First-principles data

ZnHgSSe [P6_3mc, #186] | MGGAC | onset of strong absorption (10 per μm): 3.012 eV | reflectance at 589 nm: 20.47 % | refractive index at 589 nm: 2.625 | extinction coefficient at 589 nm: 0.246 | refractive index at 193 nm: 2.340 | extinction coefficient at 193 nm: 1.887
BiLaSrBaO6 [Cm, #8] | evGW0@r2SCAN | onset of strong absorption (10 per μm): 4.908 eV | reflectance at 589 nm: 10.88 % | refractive index at 589 nm: 1.984 | extinction coefficient at 589 nm: 0.000 | refractive index at 193 nm: 1.922 | extinction coefficient at 193 nm: 0.108
Al2Rb2Se3S [Pm, #6] | DFT (r2SCAN) | onset of strong absorption (10 per μm): 4.421 eV | reflectance at 589 nm: 11.12 % | refractive index at 589 nm: 2.001 | extinction coefficient at 589 nm: 0.000 | refractive index at 193 nm: 2.507 | extinction coefficient at 193 nm: 1.364
Xe [Fmmm, #69] | DD-r2SCANH (remark: doubtful: the result may owe much to the strain of another method's geometry) | onset of strong absorption (10 per μm): 10.59 eV | reflectance at 589 nm: 2.747 % | refractive index at 589 nm: 1.397 | refractive index at 193 nm: 1.473 | extinction coefficient at 193 nm: 0.000 [experiment: Xe (solid, Fm-3m): refractive index 1.485 (at 589 nm, 80 K)]
ZnPb3S4 [P-43m, #215] | hybrid DFT (HSE06) | onset of strong absorption (10 per μm): 2.432 eV | reflectance at 589 nm: 23.91 % | refractive index at 589 nm: 2.913 | extinction coefficient at 589 nm: 0.011 | refractive index at 193 nm: 1.383 | extinction coefficient at 193 nm: 2.055
KBrI6 [R-3m, #166] | hybrid DFT (HSE06) | onset of strong absorption (10 per μm): 2.315 eV | reflectance at 589 nm: 27.66 % | refractive index at 589 nm: 3.217 | refractive index at 193 nm: 2.073 | extinction coefficient at 193 nm: 0.203
CaTiS3 [Pm-3m] | TASK (remark: doubtful: so small a gap may close between the k-points) | onset of strong absorption (10 per μm): 1.112 eV | reflectance at 589 nm: 42.01 % | refractive index at 589 nm: 4.162 | extinction coefficient at 589 nm: 1.436 | refractive index at 193 nm: 1.215 | extinction coefficient at 193 nm: 1.331
Be6CdHgS8 [F-43m] | DFT (PBEsol) | onset of strong absorption (10 per μm): 3.353 eV | reflectance at 589 nm: 21.79 % | refractive index at 589 nm: 2.751 | extinction coefficient at 589 nm: 0.000 | refractive index at 193 nm: 3.001 | extinction coefficient at 193 nm: 2.269
paratellurite (TeO2), +1% biaxial strain in the (001) plane | hybrid DFT (HSE06) | onset of strong absorption (10 per μm): 4.616 eV | reflectance at 589 nm: 13.23 % | refractive index at 589 nm: 2.143 | extinction coefficient at 589 nm: 0.000 | refractive index at 193 nm: 1.968 | extinction coefficient at 193 nm: 1.218 [experiment: unstrained TeO2 (P41212): refractive index 2.35]
HgZn5Se3Te3 [P3m1, #156], at 1 GPa | hybrid DFT (HSE06) | onset of strong absorption (10 per μm): 3.243 eV | reflectance at 589 nm: 23.31 % | refractive index at 589 nm: 2.855 | extinction coefficient at 589 nm: 0.174 | refractive index at 193 nm: 2.319 | extinction coefficient at 193 nm: 2.145
Ca2ZrTiO6 [P4/mmm] | TM | onset of strong absorption (10 per μm): 3.373 eV | reflectance at 589 nm: 17.66 % | refractive index at 589 nm: 2.450 | extinction coefficient at 589 nm: 0.000 | refractive index at 193 nm: 2.066 | extinction coefficient at 193 nm: 1.679
Ag6Si2O7 [P2/c], -1.5% uniaxial strain along [010] | DFT (PBEsol) | onset of strong absorption (10 per μm): 1.709 eV | reflectance at 589 nm: 22.26 % | refractive index at 589 nm: 2.598 | extinction coefficient at 589 nm: 0.650 | refractive index at 193 nm: 1.874 | extinction coefficient at 193 nm: 0.975